Simulation summary

When Hf2CuNi3Al2 (P-4m2, tetragonal) is calculated with optB86b-vdW, the volume is 14.1 Å³ per atom.

We ran r²SCAN on WMo2S5Se (P3m1, trigonal) (remark: doubtful: it includes the strain energy of another functional's geometry) and found that its formation energy is -0.93 eV per atom.

We ran r2SCAN+rVV10 on TlNbOBr4 (C2, monoclinic) (+5.4% shear strain between [010] and [100]) (remark: without LO-TO splitting) and found that its highest zone-center phonon is 697 cm⁻¹.

When InAlSb2 (Pmn21) is calculated with r²SCAN (remark: doubtful: the result may have an error that comes from the set-up or the analysis), the mean distance from the Sb site to its first shell of neighbours is 2.723 Å.

When Be2Ge2P3As (C2) is calculated with mBEEF, the formation energy is -0.32 eV per atom.

When YTiNO2 (I212121, orthorhombic) is calculated with mBEEF, the electron effective mass is 0.84 electron masses.

We ran LDA on YFe2Ga2C (P4/mmm, tetragonal) (-1.5% biaxial strain in the (001) plane) and found that its density of states within about 0.2 eV of the Fermi level is 0.589 states/eV per atom, its energy relative to the unstrained cell is 8.219 meV/atom and its mean in-plane stress, positive in tension is -7.171 GPa.

When caesium hexafluorobromate (R-3m, rhombohedral) (+2.25% biaxial strain in the (11-20) plane) is calculated with r2SCAN+D4, the calculated band gap is 4.13 eV.